According to rev-vdW-DF2, an ordered monolayer of the carboxylic acid C19H38O2 (R-COOH → RCOO* + ½ H2, R = octadecyl) on unfunctionalized RuAl(110) (packing density 3.19 molecules/nm², 2 per supercell) (remark: r2SCAN+rVV10's magnetism here may be an artefact) has a tail gauche bond count of 0 per cell, a mean molecule–substrate bond count of 2 per molecule, a mean molecule–substrate oxygen–ruthenium bond distance of 2.14 angstrom and an O(molecule)–Al(surface) bond length of 1.88 angstrom.